crystal	symmetry	system	method	remark	ΔE_sub [eV]
rocksalt magnesium selenide	Fm-3m	As_{Se} defect, 1 in 16	PBEsol	-	2.60
MoNTa	P4/nmm	F_{N} defect, 1 in 8	PBEsol	doubtful: it includes the strain energy of another functional's geometry	2.12
Be2YN2Br	P-6m2	Te substituting for Br, 1 in 4	PET-OMat-S (machine-learned potential)	-	1.06
ordered W0.5Mo0.5Si2	P2	Ta_{W} defect (site 2 of 3), 1 in 6	WC	doubtful: it includes the strain energy of another functional's geometry	-0.58
S2Sb2SnTe2	R3m	Se_{Te} defect (3-fold site), 1 in 8	TPSS	doubtful: it includes the strain energy of another functional's geometry	-0.13
C2PbSi	R3m	Bi_{Pb} defect, under -1% of biaxial strain in the (0001) plane (on the ordered crystal's own axes), 1 in 7	PET-OMat-S+D3(BJ) (machine-learned potential)	-	0.31
Ti4InAlC2	P-6m2	B substituting for C, 1 in 8	PBE	doubtful: it includes the strain energy of another functional's geometry	1.35
SbVS4	P-6m2	Pb substituting for Sb, 1 in 4	MACE-MPA-0 (machine-learned potential)	doubtful: it includes the strain energy of another functional's geometry	0.89